{"formula": "adsorbed S atom on the Ru(10-10) surface", "case": "1.4 S atoms/nm², most stable site", "xc": "RPBE on rescaled rev-vdW-DF2 geometries", "remark": "the same calculation in rev-vdW-DF2 missed its lab check on pure metals", "adsorption energy of S relative to H2S(g) − H2(g) (negative = exothermic) [eV]": -2.25}
{"formula": "α-cristobalite SiO2(101) with 2.4 OSiMe3 and 2.4 OH per nm²", "case": "Hf atom (in a molecule with no bond to the surface; bonded to 4 N) of intact adsorbed Hf(NEtMe)4, coverage 0.61 per nm²", "xc": "HSE06 ΔSCF on r2SCAN+rVV10 geometries", "remark": "its lab check passed, but had no case like this; one of several forms of this termination; its calibration, in a metal, may not carry over; less sure for a transition metal in a compound", "BE(Hf 4f7/2) relative to E_vac of the surface prior to adsorption (single-line experimental calibration) [eV]": 19.53}
{"formula": "Pt(PF3)2* → Pt(PF3)* + PF3* on Pt(111)", "xc": "optB88-vdW//rev-vdW-DF2", "remark": "this method puts whole depositions too far uphill", "surface reaction energy ΔE, each adsorbate in its own cell [eV]": -0.05}
{"formula": "rhombohedral GaInZnO4", "sg": "No. 160", "case": "rhodium on the indium site, ordered model, neutral, 1e20 defects/cm³, averaged over directions", "xc": "PBEsol (partly with r2SCAN force constants) + T-matrix and Boltzmann transport", "remark": "the same calculation in r2SCAN missed its lab check; the real, disordered material conducts heat much less well", "lattice thermal conductivity at 300 K with a boundary scattering length of 20 nm [W/(m K)]": 5.17, "lattice thermal conductivity at 300 K with a boundary scattering length of 100 nm [W/(m K)]": 9.13, "lattice thermal conductivity at 300 K with a boundary scattering length of 1000 nm [W/(m K)]": 15.4}
{"formula": "clean h-La2O3(0001) surface", "case": "ordered monolayer of the carboxylic acid C9H18O2 (R-COOH → RCOO* + H*, R = octyl, H* on a surface anion), 3.74 molecules per nm², 2 per cell", "xc": "r2SCAN+rVV10 on rev-vdW-DF2 geometries", "remark": "not checked against measurements; includes a rearrangement of the surface", "reaction energy per molecule relative to the uncoated surface and gas-phase molecules (negative = favorable) [eV]": -2.77}
{"formula": "BAs (F-43m) at 3.12% Sn occupancy of the B site (1.1×10²¹ Sn atoms per cm³)", "case": "periodic array of neutral dopants, at the undoped r2SCAN lattice", "xc": "DFT (r2SCAN)", "remark": "the same calculation in HSE06 missed its lab check", "optical effective mass change with SOC relative to the value without SOC (undoped host, rigid bands, equal electron count) [%]": 0.0}
{"formula": "α-Al2O3", "sg": "R-3c", "case": "interstitial Ir, in its lowest form at each charge", "xc": "DFT (r2SCAN)", "remark": "the supercell may bias an open shell's anisotropy; not checked against measurements", "lowest of the three principal elastic dipole components, charge +2, Fermi level pinned to the VBM (positive = lattice dilation) [eV]": 20.3, "elastic dipole tensor, middle principal component, q = +2, EF at VBM, positive if the defect expands the lattice [eV]": 23.7, "most positive principal value of the elastic dipole tensor for charge state +2, Fermi level pinned at the VBM (positive for an expansive defect) [eV]": 48.2}
{"formula": "amorphous indium gallium zinc oxide with an atomic ratio of In:Ga:Zn = 1:4:1", "case": "Zn atom (bonded to 5 O; to 4 O without the defect; 2.47 Å from the defect) at interstitial H (charge -1; as a hydroxyl; nearest metals Ga at 2.5 Å, Zn at 2.5 Å, Ga at 2.5 Å, Ga at 2.5 Å and Ga at 2.7 Å)", "xc": "DFT (r2SCAN)", "remark": "not checked against measurements; a learned potential made the glass; metals trap two of the electrons, and in HSE06 such forms are almost never as stable as charge +1; includes a lasting rearrangement of the glass; without the cell's charged background, about 0.2 eV higher per unit of positive charge; with the core hole its sign may differ", "initial-state zinc 1s core-electron binding energy minus its mean value in the film without defects [eV]": -0.39, "change in the atom's initial-state Zn 1s binding energy on introducing the defect [eV]": -0.27}
{"formula": "β-Si3N4", "case": "magnesium-silicon pair (Mg_Si–Si_N), on the N site with 3 Si neighbours at a mean 1.73 Å, net spin 0 μB at charge +1 and 1 μB at charge 0", "xc": "DD-r2SCAN", "remark": "such barriers missed their lab check, and real ones can be far lower", "non-radiative electron-capture barrier by Marcus theory, starting from charge state +1 [eV]": 1.49, "classical hole capture barrier at charge 0 from the configuration coordinate diagram [eV]": 2.38, "Eb (Marcus), hole capture, q = 0 [eV]": 1.51}
{"formula": "a-GaZnO (Ga:Zn = 5:1)", "case": "O atom (bonded to 3 Ga at 1.83 to 1.93 Å) (the higher in coupling of 2 such), defect-free, quenched sample 8", "xc": "LAK on r2SCAN geometries", "remark": "such values missed their lab check; a learned potential made the glass", "¹⁷O quadrupolar coupling constant C_Q [MHz]": 5.26}
{"formula": "HfO2", "sg": "Pca21", "case": "Sc on Hf's site, net spin 2 μB at charge +1 and 1 μB at charge 0", "xc": "hybrid DFT (HSE06)", "remark": "the same atoms are lower as another defect; from an extrapolated curve; such barriers missed their lab check, and real ones can be far lower", "classical hole capture barrier at charge 0 from the configuration coordinate diagram [eV]": 0.08, "Eb (Marcus), hole capture, q = 0 [eV]": 0.08}
{"formula": "In–O bond cleavage in In(OH)F(H2O)-OIn(OH)2(H2O) (a cluster model of In2O3) by HF together with H3O⁺ in aqueous solution", "case": "3 further explicit waters, etchant at 1 mol/L, its parts already together, a path on which the metal first binds the new group", "xc": "ωB97M-V/SMD//B3LYP-D4", "remark": "this method missed its lab check; a structure keeps a stray imaginary mode; the metal has fewer neighbors than in many solids, so may react far more easily than its film; the metal may hold too few waters; ωB97M-V's barriers on metals are below measured ones; forms with a further bridge, which can be much lower, were left out", "base-10 logarithm of the per-bond Eyring rate in s⁻¹ at 25 °C and a pre-associated etchant concentration of 1 mol L⁻¹": 3.9}
{"formula": "polar orthorhombic (Pca21) Hf0.5Zr0.5O2 with Sc on 3.12% of the cation sites and F on 1.56% of the anion sites", "case": "stress-free, one quasi-random Zr16Hf15ScO63F cell, uniform polarization reversal with oxygen crossing the cation planes, through Pbcm", "xc": "HSE06 on r2SCAN+rVV10 geometries", "calculated energy band gap (at the transition state) [eV]": 5.68}
{"formula": "tetragonal SnZn2O4", "sg": "No. 91", "case": "scandium on the tin site", "xc": "r2SCAN with HSE06 band edges + a polaron self-interaction correction", "remark": "less sure for a partly filled d or f shell; may be too deep; a charge may not be stable; the host's gap may be too narrow; this method missed its lab check", "(0/-1) defect level above the top of the valence band [eV]": 0.94, "(0/-1) defect level below the bottom of the conduction band [eV]": 2.33}
{"formula": "monoclinic ordered Sc0.125Al0.875N", "sg": "No. 8", "case": "manganese in an interstitial position, an ordered alloy", "xc": "hybrid DFT (HSE06)", "closest manganese–nitrogen distance, charge state +4 [angstrom]": 1.80, "closest manganese–nitrogen distance, charge state +3 [angstrom]": 1.85, "closest manganese–nitrogen distance, charge state +2 [angstrom]": 1.98, "closest manganese–nitrogen distance, charge state +1 [angstrom]": 2.04, "closest manganese–nitrogen distance, charge state -1 [angstrom]": 1.91}
{"formula": "wurtzite ZnO", "sg": "No. 186", "case": "nitrogen-lithium pair (N_O–Li_i), charge +1, spin 1/2, about Cs symmetry, nucleus: N with 4 Zn at 1.96 to 2.18 Å, part of the defect and with the most spin", "xc": "r2SCAN on HSE06 geometries", "¹⁴N nuclear quadrupole coupling constant [MHz]": 5.09, "Voronoi atomic spin population ρ [electrons]": 0.665}
{"formula": "SiI3N(CH3)2* → SiI2N(CH3)2* + I* on the Si-terminated Mo5Si3(110) surface", "xc": "optB88-vdW//rev-vdW-DF2", "remark": "the same calculation in rev-vdW-DF2 missed its lab check; no saddle was found on the path", "maximum energy along the proposed reaction path, relative to the adsorbed reactant [eV]": 0.06, "maximum energy along the proposed reaction path, relative to the gas-phase reactant [eV]": -1.06}
{"formula": "aqueous conversion of [Zr(H3SiO4)2(H2O)6]²⁺ (dodecahedral, singlet, ligand bound by 2 O, protonated at O ×6) to [Zr(H3SiO4)2(H2O)4]²⁺ (octahedral, singlet, ligand bound by 2 O, protonated at O ×6)", "case": "balanced by liquid water; ligand, in any protonation state: silicate", "xc": "ωB97M-V/SMD//B3LYP-D4 with no outer waters", "remark": "not checked against measurements", "ΔG°(25 °C) [kJ mol⁻¹]": 1.1}
{"formula": "InAlP2 (P-4m2) with Zn on 6.25% of the In sites (6.8×10²⁰ cm⁻³)", "case": "ordered alloy, periodic array of neutral dopants, at the undoped r2SCAN lattice, no spin-orbit coupling", "xc": "HSE06 on r2SCAN geometries", "remark": "not checked against measurements", "Fermi level position below the valence band maximum [eV]": 0.225, "height of the conduction-band minimum (CBM) above the Fermi energy [eV]": 2.452}
{"formula": "amorphous indium gallium zinc oxide with an atomic ratio of In:Ga:Zn = 5:1:6", "case": "Ga atom (bonded to 3 O; to 4 O without the defect; 1.53 Å from the defect) at an O vacancy holding one H (charge -1; as H on metal; the missing O was bonded to 1 In, 1 Ga and 2 Zn; nearest metals Ga at 1.5 Å, Zn at 1.9 Å, In at 2.0 Å, Zn at 2.7 Å and Zn at 2.8 Å)", "xc": "LAK on r2SCAN geometries", "remark": "such values missed their lab check; a learned potential made the glass; it may ionize in a larger cell; metals trap two of the electrons, and in HSE06 such forms are almost never as stable as charge +1", "C_Q (e²qQ/h) of ⁷¹Ga [MHz]": 16.2}
{"formula": "hexagonal AlTa2C", "sg": "No. 194", "case": "B bound to the Ta vacancy, B next to 2 Al and 4 Ta, one Al atom moved from its own site to a site of Ta, including the vacancy's formation, B taken from B2H6 with release of H2, removed Ta referred to the pure element", "xc": "RPBE on rescaled r2SCAN geometries", "remark": "not checked against measurements; a site further from the vacancy may bind it more", "dissolution energy neglecting zero-point vibrations [eV]": 4.26, "zero-point-corrected dissolution energy (zero-point term from r²SCAN) [eV]": 3.89}
{"formula": "amorphous indium gallium zinc oxide with an atomic ratio of In:Ga:Zn = 1:3:2", "case": "O atom (bonded to 1 Ga and 2 Zn; 3.75 Å from the defect) at an O vacancy (charge 0; the missing O was bonded to 2 Ga and 1 Zn; nearest metals Ga at 1.7 Å, Ga at 1.7 Å, Zn at 2.8 Å, Ga at 3.2 Å and Ga at 3.3 Å)", "xc": "DFT (r2SCAN)", "remark": "not checked against measurements; a learned potential made the glass; with the core hole its sign may differ", "initial-state oxygen 1s core-electron binding energy minus its mean value in the film without defects [eV]": -0.34, "change in the atom's initial-state O 1s binding energy on introducing the defect [eV]": -0.11}
{"formula": "a-InZnO (In:Zn = 5:1)", "case": "O atom (neighbours Zn at 2.09 Å (which has 4 O), In at 2.11 Å (5 O), In at 2.16 Å (5 O), In at 2.21 Å (6 O)), defect-free, quenched sample 6, 1 eV broadening, energy scale calibrated to ZnO's measured peak", "xc": "r2SCAN with a full core hole", "remark": "such values missed their lab check; a learned potential made the glass", "O K-edge XANES onset energy at σ = 0.25 Mb [eV]": 531.82, "intensity-weighted mean energy of the O K-edge absorption (528–548 eV) [eV]": 538.06, "oxygen K-edge absorption peak energy (1st of 3 peaks) [eV]": 533.5, "position of the 2nd of 3 oxygen K-edge absorption peaks [eV]": 535.3, "O K-edge XANES peak position (peak 3 of 3) [eV]": 536.9}
{"formula": "second transition state in the aqueous cleavage of the Si-C bond of Si(OH)3-CH2F (a cluster model of a low-k film, as made or after a plasma) by acid hydrolysis with H3O⁺", "case": "3 further explicit waters, etchant at 1 mol/L, associative path; at this point: Si-C breaks and 2 H transfers", "xc": "B3LYP-D4/C-PCM", "Si-C bond distance (bond to the leaving group) [angstrom]": 2.217, "modulus of the imaginary frequency ωi [1/cm]": 1258}